DFT results

Co4Cu3PtNi6 in P1, #1 by r2SCAN → magnetic moment per atom 0.9 μB/atom
Ru2CoNi2Al3 in R3m, #160 by r2SCAN → magnetic moment per atom 0.4 μB/atom
CoPd2Ni4 in R3m, #160 by PBEsol → magnetic moment per atom 0.7 μB/atom
HfCoPt2 in I4/mmm, #139 by PBEsol → magnetic moment per atom 0.4 μB/atom
α″-Fe8N by HSE12 → magnetic moment per atom 2.5 μB/atom; vs observed: saturation moment per atom = 2.09 μB (α'')
Hf2CoNi6 in C2/m, (001) surface, 11.9 Å film by HISS → magnetic moment per atom 0.4 μB/atom
(010) LaYFe2CGe2 surface in Cm, #8, 6.0 Å film by HSE06 → magnetic moment per atom 0.7 μB/atom
(100) Co3Ni8 surface in C2/m, #12, 3.8 Å film by PBEsol → magnetic moment per atom 1.0 μB/atom
(101) Co4CuAl5 surface in P4/mmm, #123, 11.1 Å film by PBEsol → magnetic moment per atom 0.2 μB/atom
Rh2Co12NiPt in I4/mmm by PBEsol → magnetic moment per atom 1.4 μB/atom
(010) MgMnZn6 surface in Amm2, #38, 4.1 Å film by r2SCAN → magnetic moment per atom 0.5 μB/atom
MgRuO4, (001) thin film, about 10 Å thick (on the ordered crystal's own axes), with S for the outermost O by PBEsol → magnetic moment per atom 0.1 μB/atom
Mn3FeCo4 in Pmm2, #25 by rev-vdW-DF2 (remark: doubtful) → magnetic moment per atom 0.2 μB/atom
(110) FePtCu2 surface in P4mm, #99, 3.8 Å film by LDA → magnetic moment per atom 0.9 μB/atom
Ni3Cu in C2/m by HSE06 → magnetic moment per atom 0.5 μB/atom
(110) MoCoGa surface in I4mm, #107, 13.7 Å film by HSE06 → magnetic moment per atom 0.6 μB/atom